Computed values

| Compound | Symmetry | Case | Functional | Remark | Average electron effective mass [m0] |
|---|---|---|---|---|---|
| HfSi$_{5}$C$_{6}$ | No. 156 | - | GFN1-xTB (tight binding) | - | 4.20 |
| InAl$_{2}$P$_{2}$As | No. 156 | applied [1$\bar{1}$00]–[11$\bar{2}$0] shear of +3.38% | LAK | - | 0.39 |
| ordered Sn$_{0.25}$Ge$_{0.5}$Si$_{0.25}$O$_{2}$ | No. 44 | P = 4 GPa | GGA-PBE | - | 0.26 |
| barium zirconium titanium oxide (Ba$_{3}$ZrTi$_{2}$O$_{9}$) | No. 65 | -0.8% axial strain in the [100] direction | PW91 | doubtful: the result may have an error that comes from the set-up or the analysis | 0.62 |